DFT results

Sr2Mg2Al15 (R-3m) was studied in r2SCAN, where its N(EF) equals 0.34 per eV per atom.

CrN₃P (#38) was studied in r2SCAN, where its N(EF) equals 0.22 per eV per atom.